According to r²SCAN+rVV10, a-As₃₇Te₄₀Se₂₃ (remark: a learned potential made the glass) has a constant-volume specific heat (harmonic approximation, 100 K) of 0.195 J g⁻¹ K⁻¹, a constant-volume specific heat (harmonic approximation, 150 K) of 0.224 J g⁻¹ K⁻¹, a constant-volume specific heat (harmonic approximation, 200 K) of 0.237 J g⁻¹ K⁻¹, a constant-volume specific heat (harmonic approximation, 250 K) of 0.244 J g⁻¹ K⁻¹, a constant-volume specific heat (harmonic approximation, 300 K) of 0.248 J g⁻¹ K⁻¹ and a constant-volume specific heat (harmonic approximation, 400 K) of 0.252 J g⁻¹ K⁻¹.
At the r²SCAN+rVV10 level, amorphous 63ZnO·24In₂O₃·13Ga₂O₃ (remark: a learned potential made the glass) shows a constant-volume specific heat (harmonic approximation, 100 K) of 0.200 J g⁻¹ K⁻¹, a constant-volume specific heat (harmonic approximation, 150 K) of 0.286 J g⁻¹ K⁻¹, a constant-volume specific heat (harmonic approximation, 200 K) of 0.351 J g⁻¹ K⁻¹, a constant-volume specific heat (harmonic approximation, 250 K) of 0.398 J g⁻¹ K⁻¹, a constant-volume specific heat (harmonic approximation, 300 K) of 0.432 J g⁻¹ K⁻¹ and a constant-volume specific heat (harmonic approximation, 400 K) of 0.473 J g⁻¹ K⁻¹.
At the r²SCAN+rVV10 level, a-Sn₁₂Ge₂₁Se₆₇ (remark: a learned potential made the glass) shows a constant-volume specific heat (harmonic approximation, 500 K) of 0.297 J g⁻¹ K⁻¹ and a constant-volume specific heat (harmonic approximation, 600 K) of 0.299 J g⁻¹ K⁻¹.
According to r²SCAN+rVV10, a-Ge₃₆As₃₀Te₃₄ (remark: a learned potential made the glass) has a constant-volume specific heat (harmonic approximation, 100 K) of 0.197 J g⁻¹ K⁻¹, a constant-volume specific heat (harmonic approximation, 150 K) of 0.231 J g⁻¹ K⁻¹, a constant-volume specific heat (harmonic approximation, 200 K) of 0.247 J g⁻¹ K⁻¹, a constant-volume specific heat (harmonic approximation, 250 K) of 0.255 J g⁻¹ K⁻¹, a constant-volume specific heat (harmonic approximation, 300 K) of 0.260 J g⁻¹ K⁻¹ and a constant-volume specific heat (harmonic approximation, 400 K) of 0.265 J g⁻¹ K⁻¹.
According to r2SCAN, amorphous Fe69Si15B11W5 (remark: a learned potential made the glass) has a constant-volume specific heat (harmonic approximation, 500 K) of 0.442 J g⁻¹ K⁻¹ and a constant-volume specific heat (harmonic approximation, 600 K) of 0.449 J g⁻¹ K⁻¹.
At the r²SCAN+rVV10 level, a-Si₉₂O₈ (density 2.261 g/cm³) (remark: a learned potential made the glass) shows a constant-volume specific heat (harmonic approximation, 500 K) of 0.838 J g⁻¹ K⁻¹ and a constant-volume specific heat (harmonic approximation, 600 K) of 0.861 J g⁻¹ K⁻¹.
At the r²SCAN+rVV10 level, a-Si₀.₉Zr₀.₁O₀.₉₅₉N₀.₆₉₄ (remark: a learned potential made the glass) shows a constant-volume specific heat (harmonic approximation, 100 K) of 0.196 J g⁻¹ K⁻¹, a constant-volume specific heat (harmonic approximation, 150 K) of 0.335 J g⁻¹ K⁻¹, a constant-volume specific heat (harmonic approximation, 200 K) of 0.458 J g⁻¹ K⁻¹, a constant-volume specific heat (harmonic approximation, 250 K) of 0.563 J g⁻¹ K⁻¹, a constant-volume specific heat (harmonic approximation, 300 K) of 0.651 J g⁻¹ K⁻¹ and a constant-volume specific heat (harmonic approximation, 400 K) of 0.784 J g⁻¹ K⁻¹.
According to r2SCAN, amorphous Zr57Ir26Ta17 (remark: a learned potential made the glass) has a constant-volume specific heat (harmonic approximation, 500 K) of 0.185 J g⁻¹ K⁻¹ and a constant-volume specific heat (harmonic approximation, 600 K) of 0.186 J g⁻¹ K⁻¹.
According to r²SCAN+rVV10, a-Hf₀.₅₈Y₀.₃₃Si₀.₀₉O₁.₂₈₉N₀.₃₆₄ (remark: a learned potential made the glass) has a constant-volume specific heat (harmonic approximation, 100 K) of 0.133 J g⁻¹ K⁻¹, a constant-volume specific heat (harmonic approximation, 150 K) of 0.197 J g⁻¹ K⁻¹, a constant-volume specific heat (harmonic approximation, 200 K) of 0.246 J g⁻¹ K⁻¹, a constant-volume specific heat (harmonic approximation, 250 K) of 0.283 J g⁻¹ K⁻¹, a constant-volume specific heat (harmonic approximation, 300 K) of 0.310 J g⁻¹ K⁻¹ and a constant-volume specific heat (harmonic approximation, 400 K) of 0.345 J g⁻¹ K⁻¹.
At the r²SCAN+rVV10 level, a-Si₂₈C₇₂ (density 2.176 g/cm³) (remark: a learned potential made the glass) shows a constant-volume specific heat (harmonic approximation, 500 K) of 1.09 J g⁻¹ K⁻¹ and a constant-volume specific heat (harmonic approximation, 600 K) of 1.19 J g⁻¹ K⁻¹.
According to r²SCAN+rVV10, amorphous 46.2ZnO·18.3In₂O₃·35.5ZrO₂ (remark: a learned potential made the glass) has a constant-volume specific heat (harmonic approximation, 500 K) of 0.500 J g⁻¹ K⁻¹ and a constant-volume specific heat (harmonic approximation, 600 K) of 0.513 J g⁻¹ K⁻¹.
At the r²SCAN+rVV10 level, a-Ge₃₂Se₆₈ (remark: a learned potential made the glass) shows a constant-volume specific heat (harmonic approximation, 500 K) of 0.317 J g⁻¹ K⁻¹ and a constant-volume specific heat (harmonic approximation, 600 K) of 0.319 J g⁻¹ K⁻¹.
At the r²SCAN+rVV10 level, a-Hf₀.₇₅Si₀.₂₅O₁.₅₅₆N₀.₂₉₆ (remark: a learned potential made the glass) shows a constant-volume specific heat (harmonic approximation, 500 K) of 0.362 J g⁻¹ K⁻¹ and a constant-volume specific heat (harmonic approximation, 600 K) of 0.377 J g⁻¹ K⁻¹.
According to r²SCAN+rVV10, a-Si₀.₇₂Ba₀.₁₉Mg₀.₀₉O₀.₅₄₅N₀.₇₈₄ (remark: a learned potential made the glass) has a constant-volume specific heat (harmonic approximation, 100 K) of 0.194 J g⁻¹ K⁻¹, a constant-volume specific heat (harmonic approximation, 150 K) of 0.299 J g⁻¹ K⁻¹, a constant-volume specific heat (harmonic approximation, 200 K) of 0.391 J g⁻¹ K⁻¹, a constant-volume specific heat (harmonic approximation, 250 K) of 0.469 J g⁻¹ K⁻¹, a constant-volume specific heat (harmonic approximation, 300 K) of 0.533 J g⁻¹ K⁻¹ and a constant-volume specific heat (harmonic approximation, 400 K) of 0.627 J g⁻¹ K⁻¹.
At the r²SCAN+rVV10 level, a-As₂₇Sb₂₃Se₅₀ (remark: a learned potential made the glass) shows a constant-volume specific heat (harmonic approximation, 100 K) of 0.209 J g⁻¹ K⁻¹, a constant-volume specific heat (harmonic approximation, 150 K) of 0.244 J g⁻¹ K⁻¹, a constant-volume specific heat (harmonic approximation, 200 K) of 0.260 J g⁻¹ K⁻¹, a constant-volume specific heat (harmonic approximation, 250 K) of 0.268 J g⁻¹ K⁻¹, a constant-volume specific heat (harmonic approximation, 300 K) of 0.273 J g⁻¹ K⁻¹ and a constant-volume specific heat (harmonic approximation, 400 K) of 0.278 J g⁻¹ K⁻¹.
According to r²SCAN+rVV10, amorphous 88.1TiO₂·8.3PbO·3.6Nb₂O₅ (remark: a learned potential made the glass) has a constant-volume specific heat (harmonic approximation, 500 K) of 0.680 J g⁻¹ K⁻¹ and a constant-volume specific heat (harmonic approximation, 600 K) of 0.705 J g⁻¹ K⁻¹.
According to r²SCAN+rVV10, amorphous Ta74Mg19Al7 oxide (remark: a learned potential made the glass) has a constant-volume specific heat (harmonic approximation, 100 K) of 0.136 J g⁻¹ K⁻¹, a constant-volume specific heat (harmonic approximation, 150 K) of 0.203 J g⁻¹ K⁻¹, a constant-volume specific heat (harmonic approximation, 200 K) of 0.257 J g⁻¹ K⁻¹, a constant-volume specific heat (harmonic approximation, 250 K) of 0.297 J g⁻¹ K⁻¹, a constant-volume specific heat (harmonic approximation, 300 K) of 0.328 J g⁻¹ K⁻¹ and a constant-volume specific heat (harmonic approximation, 400 K) of 0.369 J g⁻¹ K⁻¹.
At the r²SCAN+rVV10 level, a-Si₆₀C₁₀H₃₀ (at.%, density 1.992 g/cm³) (remark: a learned potential made the glass; the alloy has partly unmixed) shows a constant-volume specific heat (harmonic approximation, 100 K) of 0.349 J g⁻¹ K⁻¹, a constant-volume specific heat (harmonic approximation, 150 K) of 0.533 J g⁻¹ K⁻¹, a constant-volume specific heat (harmonic approximation, 200 K) of 0.673 J g⁻¹ K⁻¹, a constant-volume specific heat (harmonic approximation, 250 K) of 0.777 J g⁻¹ K⁻¹, a constant-volume specific heat (harmonic approximation, 300 K) of 0.854 J g⁻¹ K⁻¹ and a constant-volume specific heat (harmonic approximation, 400 K) of 0.961 J g⁻¹ K⁻¹.
According to r2SCAN, a-Ni₅₃Ir₂₉Si₅N₁₃ (remark: a learned potential made the glass) has a constant-volume specific heat (harmonic approximation, 500 K) of 0.264 J g⁻¹ K⁻¹ and a constant-volume specific heat (harmonic approximation, 600 K) of 0.267 J g⁻¹ K⁻¹.
At the r2SCAN level, amorphous Ni₆₉Co₂₅P₆ alloy (remark: a learned potential made the glass; some cells are partly ordered) shows a constant-volume specific heat (harmonic approximation, 100 K) of 0.238 J g⁻¹ K⁻¹, a constant-volume specific heat (harmonic approximation, 150 K) of 0.321 J g⁻¹ K⁻¹, a constant-volume specific heat (harmonic approximation, 200 K) of 0.364 J g⁻¹ K⁻¹, a constant-volume specific heat (harmonic approximation, 250 K) of 0.387 J g⁻¹ K⁻¹, a constant-volume specific heat (harmonic approximation, 300 K) of 0.401 J g⁻¹ K⁻¹ and a constant-volume specific heat (harmonic approximation, 400 K) of 0.416 J g⁻¹ K⁻¹.
At the r²SCAN+rVV10 level, amorphous Hf58Mg42 oxide (remark: a learned potential made the glass) shows a constant-volume specific heat (harmonic approximation, 100 K) of 0.136 J g⁻¹ K⁻¹, a constant-volume specific heat (harmonic approximation, 150 K) of 0.211 J g⁻¹ K⁻¹, a constant-volume specific heat (harmonic approximation, 200 K) of 0.271 J g⁻¹ K⁻¹, a constant-volume specific heat (harmonic approximation, 250 K) of 0.316 J g⁻¹ K⁻¹, a constant-volume specific heat (harmonic approximation, 300 K) of 0.349 J g⁻¹ K⁻¹ and a constant-volume specific heat (harmonic approximation, 400 K) of 0.390 J g⁻¹ K⁻¹.
According to r²SCAN+rVV10, amorphous Ga28Te66Se6 (remark: a learned potential made the glass) has a constant-volume specific heat (harmonic approximation, 500 K) of 0.227 J g⁻¹ K⁻¹ and a constant-volume specific heat (harmonic approximation, 600 K) of 0.228 J g⁻¹ K⁻¹.
At the r²SCAN+rVV10 level, a-Ge₂₃Si₅Te₆₂Se₁₀ (remark: a learned potential made the glass) shows a constant-volume specific heat (harmonic approximation, 100 K) of 0.180 J g⁻¹ K⁻¹, a constant-volume specific heat (harmonic approximation, 150 K) of 0.205 J g⁻¹ K⁻¹, a constant-volume specific heat (harmonic approximation, 200 K) of 0.217 J g⁻¹ K⁻¹, a constant-volume specific heat (harmonic approximation, 250 K) of 0.224 J g⁻¹ K⁻¹, a constant-volume specific heat (harmonic approximation, 300 K) of 0.228 J g⁻¹ K⁻¹ and a constant-volume specific heat (harmonic approximation, 400 K) of 0.232 J g⁻¹ K⁻¹.
At the r²SCAN+rVV10 level, amorphous Ge16As9Si7Se68 (remark: a learned potential made the glass) shows a constant-volume specific heat (harmonic approximation, 500 K) of 0.328 J g⁻¹ K⁻¹ and a constant-volume specific heat (harmonic approximation, 600 K) of 0.331 J g⁻¹ K⁻¹.
At the r²SCAN+rVV10 level, a-As₂₄Te₃₇Se₃₉ (remark: a learned potential made the glass) shows a constant-volume specific heat (harmonic approximation, 100 K) of 0.199 J g⁻¹ K⁻¹, a constant-volume specific heat (harmonic approximation, 150 K) of 0.227 J g⁻¹ K⁻¹, a constant-volume specific heat (harmonic approximation, 200 K) of 0.240 J g⁻¹ K⁻¹, a constant-volume specific heat (harmonic approximation, 250 K) of 0.247 J g⁻¹ K⁻¹, a constant-volume specific heat (harmonic approximation, 300 K) of 0.250 J g⁻¹ K⁻¹ and a constant-volume specific heat (harmonic approximation, 400 K) of 0.254 J g⁻¹ K⁻¹.
At the r²SCAN+rVV10 level, amorphous 29.9Al₂O₃·49.4SiO₂·20.8HfO₂ (remark: a learned potential made the glass) shows a constant-volume specific heat (harmonic approximation, 100 K) of 0.191 J g⁻¹ K⁻¹, a constant-volume specific heat (harmonic approximation, 150 K) of 0.307 J g⁻¹ K⁻¹, a constant-volume specific heat (harmonic approximation, 200 K) of 0.405 J g⁻¹ K⁻¹, a constant-volume specific heat (harmonic approximation, 250 K) of 0.486 J g⁻¹ K⁻¹, a constant-volume specific heat (harmonic approximation, 300 K) of 0.551 J g⁻¹ K⁻¹ and a constant-volume specific heat (harmonic approximation, 400 K) of 0.644 J g⁻¹ K⁻¹.
According to r²SCAN+rVV10, a-Si₀.₈B₀.₂O₁.₂₄₄N₀.₄₃₇ (remark: a learned potential made the glass; the cells have voids) has a constant-volume specific heat (harmonic approximation, 500 K) of 1.00 J g⁻¹ K⁻¹ and a constant-volume specific heat (harmonic approximation, 600 K) of 1.08 J g⁻¹ K⁻¹.
According to r²SCAN+rVV10, amorphous Ge30Se36Te34 (remark: a learned potential made the glass) has a constant-volume specific heat (harmonic approximation, 500 K) of 0.262 J g⁻¹ K⁻¹ and a constant-volume specific heat (harmonic approximation, 600 K) of 0.263 J g⁻¹ K⁻¹.
At the r2SCAN level, amorphous Ti57Cu33B10 (remark: a learned potential made the glass) shows a constant-volume specific heat (harmonic approximation, 100 K) of 0.267 J g⁻¹ K⁻¹, a constant-volume specific heat (harmonic approximation, 150 K) of 0.359 J g⁻¹ K⁻¹, a constant-volume specific heat (harmonic approximation, 200 K) of 0.408 J g⁻¹ K⁻¹, a constant-volume specific heat (harmonic approximation, 250 K) of 0.437 J g⁻¹ K⁻¹, a constant-volume specific heat (harmonic approximation, 300 K) of 0.455 J g⁻¹ K⁻¹ and a constant-volume specific heat (harmonic approximation, 400 K) of 0.475 J g⁻¹ K⁻¹.
According to r²SCAN+rVV10, a-Al₀.₇Hf₀.₂₂Si₀.₀₈O₀.₉₃₁N₀.₄₇₉ (remark: a learned potential made the glass) has a constant-volume specific heat (harmonic approximation, 500 K) of 0.613 J g⁻¹ K⁻¹ and a constant-volume specific heat (harmonic approximation, 600 K) of 0.644 J g⁻¹ K⁻¹.
At the r²SCAN+rVV10 level, amorphous 62.9HfO₂·14.3Al₂O₃·14.9SiO₂·8TiO₂ (remark: a learned potential made the glass) shows a constant-volume specific heat (harmonic approximation, 500 K) of 0.436 J g⁻¹ K⁻¹ and a constant-volume specific heat (harmonic approximation, 600 K) of 0.454 J g⁻¹ K⁻¹.
According to r²SCAN+rVV10, amorphous 72SiO₂·17.7B₂O₃·4.3Al₂O₃·6.1BaO (remark: a learned potential made the glass) has a constant-volume specific heat (harmonic approximation, 500 K) of 0.932 J g⁻¹ K⁻¹ and a constant-volume specific heat (harmonic approximation, 600 K) of 0.997 J g⁻¹ K⁻¹.